Calculated properties

At the HSE06 on r2SCAN geometries level, a Zn atom (bonded to 4 O; 3.46 Å from the defect) at interstitial H (charge +1; as a hydroxyl; nearest metals Zn at 2.5 Å, In at 2.6 Å, Zn at 2.6 Å, Zn at 2.6 Å and In at 3.0 Å) in amorphous In-Zn oxide (In:Zn = 1:2) (remark: such values missed their lab check; a learned potential made the glass; includes a lasting rearrangement of the glass) shows a C_Q(⁶⁷Zn) of -22.0 MHz.

According to HSE06, a H atom occupying an O lattice site (H<sub>O</sub>) in sapphire (alumina) (off-site H (H_i-vacancy-like), q = -2, total spin moment 1 μ<sub>B</sub>) has a shortest H–Al distance among the neighbors of H and of its initial site of 1.62 Å, a H–Al bond-stretching force constant (closest Al atom among the neighbours of H and of its original site) of 8.5 eV/Å², a d(H–Al) for the 2nd closest Al neighboring H or its starting site of 1.70 Å, a k<sub>stretch</sub>(H–Al) for the 2nd nearest Al neighbouring H or its starting site of 4.4 eV/Å², a shortest H–O distance among the neighbors of H and of its initial site of 2.10 Å and a H–O bond-stretching force constant (closest O atom among the neighbours of H and of its original site) of 3.9 eV/Å².

According to HSE06 on r2SCAN geometries, an In atom (bonded to 6 O; 3.77 Å from the defect) at interstitial H (charge -1; as H on metal; nearest metals Ga at 1.7 Å, In at 2.3 Å, Ga at 2.9 Å, Ga at 3.2 Å and In at 3.3 Å) in amorphous In-Ga oxide (In:Ga = 3:1) (remark: such values missed their lab check, which had only other elements; a learned potential made the glass; usually not the lowest form at this charge) has a C_Q(¹¹⁵In) of 201 MHz.

At the r2SCAN+rVV10 level, SiH2Cl2 adsorbed on Ge(111), with one Cl on each top Ge atom (coverage 0.80 per nm², intact) shows a total Bader charge summed over the adsorbate atoms, net of nuclear charge of 0.01 e and a vacuum level shift upon adsorption of -0.11 eV.

According to binary-encounter-Bethe (BEB) theory on G0W0 levels//ωB97X-D3(BJ), gaseous V(SMe)4 (name: tetrakis(methanethiolato)vanadium) (remark: not checked against measurements) has an electron-impact TICS at 70 eV of 33.7 Å², an electron-impact TICS at 100 eV of 32.0 Å², an electron-impact TICS at 200 eV of 24.5 Å², an electron-impact TICS at 500 eV of 14.0 Å² and an electron-impact TICS at 1000 eV of 8.41 Å².

At the r²SCAN level, polar orthorhombic (Pca21) HfO2 with La on 3.12% of the cation sites, Y on 3.12% of the cation sites and compensating vacancies on 1.56% of the O sites (stress-free, one quasi-random Hf30LaYO63 cell, single domain, axis 1 the long one and 3 along the polarization as counted from fluorite) (remark: not checked against measurements) shows a piezoelectric modulus e<sub>33</sub> of -1.35 C m⁻², a piezoelectric modulus e<sub>31</sub> of -1.69 C m⁻², a piezoelectric modulus e<sub>32</sub> of -1.57 C m⁻², a piezoelectric modulus e<sub>15</sub> of -0.28 C m⁻² and a piezoelectric modulus e<sub>24</sub> of 0.56 C m⁻².

According to r2SCAN+rVV10, a shorted capacitor of tetragonal (P4mm) PbZr0.5Ti0.5O3 (001) between Ni(001) electrodes (16 cation planes thick, ending in (Zr,Ti)O2 below and PbO above, ordered alloy, fcc Ni strained to fit the film, single domain, polarized away from the top interface) (remark: not checked against measurements) has a mean bulk cation–anion polar displacement along the out-of-plane direction of 0.42 Å.

At the transition-state theory on r2SCAN+rVV10 level, the reaction Ge-Ge + HF → Ge-F + H-Ge of one molecule with one Ge-Ge bond in a-GeSe (at a 2.55 Å bond chosen as representative, where the Ge under attack is bound to 2 Se and 2 Ge and the departing Ge to 3 Se and 1 Ge, the latter's back bonds at 105°, 115° and 132° to the bond) (remark: not checked against measurements; a learned potential made the glass; no tunnelling or back reaction) shows a common logarithm of the preexponential factor A in s⁻¹ (T = 25 °C, zero-point contribution included) of 14.0, a base-10 logarithm of the unimolecular rate constant in s⁻¹ for reaction of the pre-reactive complex at 400 °C of 6.1, a log₁₀ k<sub>eff</sub> (effective rate per bond in s⁻¹, equilibrium with 1 bar gas, 400 °C) of -3.3, a common logarithm of the preexponential factor A in s⁻¹ (T = 400 °C, zero-point contribution included) of 13.5, a base-10 logarithm of the unimolecular rate constant in s⁻¹ for reaction of the pre-reactive complex at 900 °C of 9.1 and a log₁₀ k<sub>eff</sub> (effective rate per bond in s⁻¹, equilibrium with 1 bar gas, 900 °C) of 0.7.

According to r2SCAN+rVV10, the band of the antisymmetric C-H stretch of CH3 bonded to N (the lower in wavenumber of 2 such; 2 modes per cell) at the reacting site after the step SiMe3(NMe2) → SiMe3* + NMe2* on Ru(0001) with 0.25 ML of O in hcp hollows, (2×2) (cell area 1.0 nm²) (remark: not checked against measurements; the product may have lower forms) has an IR intensity per cell with the field normal to the surface of 1.2 km/mol.

At the r2SCAN with a full core hole level, an O atom (neighbours Ga at 1.87 Å (which has 4 O), Ga at 1.91 Å (4 O), In at 2.33 Å (6 O), In at 2.37 Å (7 O); 3.96 Å from the defect) at an O vacancy (charge 0; the missing O was bonded to 3 In and 1 Ga; nearest metals In at 2.0 Å, In at 2.1 Å, In at 2.1 Å, Ga at 2.3 Å and Ga at 4.0 Å) in amorphous In-Ga oxide (In:Ga = 2:1) (1 eV broadening, energy scale calibrated to ZnO's measured peak) (remark: not checked against measurements; a learned potential made the glass; it may ionize in a larger cell) shows an absolute height of the 1st of 4 peaks in the oxygen K-edge absorption spectrum of 1.08 Mb, a σ<sub>abs</sub> at O K-edge peak 2 of 4 of 1.09 Mb, an O K-edge NEXAFS cross section at the 3rd of 4 maxima of 0.52 Mb and an O K-edge XAS peak cross-section (peak 4 of 4) of 0.47 Mb.

According to r2SCAN with a full core hole, an O atom (neighbours Ga at 1.80 Å (which has 4 O), Ga at 1.85 Å (4 O), In at 2.28 Å (5 O); 3.38 Å from the defect) at an O vacancy (charge +2; the missing O was bonded to 1 In and 2 Ga; nearest metals Ga at 2.4 Å, In at 2.5 Å, Ga at 3.4 Å, In at 3.4 Å and Ga at 3.4 Å) in amorphous oxide with a metal composition of In:Ga:Zn = 2:3:1 (remark: such values missed their lab check; a learned potential made the glass; includes a lasting rearrangement of the glass) has an O K-edge XANES onset shift (same atom, with defect minus without) of 0.34 eV and an O K-edge XAS spectral centroid relative to that of the same atom in the absence of the defect of 0.25 eV.

According to rev-vdW-DF2 with HSE06 band edges, Ba on Mg's site in MgZnO2 (space group Pmc21) (an ordered alloy, with the pure elements as reservoirs) (remark: not converged with the cell's size; not checked against measurements) has a defect formation energy with E<sub>F</sub> halfway between the VBM and CBM of 1.68 eV and a favoured charge state with the Fermi energy at the middle of the band gap of 0.00 e.